Q: What does GGA-PBE give for SnSi5C6 in P3m1, no. 156 (biaxial ε_∥ = -1.6%, (0001) plane)?
A: The theoretical E_gap is 0.58 eV.

Q: What does r²SCAN give for GaAl2B3N6 in P3m1 (+3% shear strain between [11-20] and [1-100]) (remark: without LO-TO splitting)?
A: The top zone-centre optical mode is 1230 cm-1.

Q: What does HSE give for a 2D form of AsCl3?
A: The ionization potential is 7.85 eV.

Q: What does MACE-MPA-0 (machine-learned potential) give for Ti2PdZn in P4/mmm (+2% biaxial strain in the (001) plane)?
A: The volume per atom is 16.0 Å3/atom.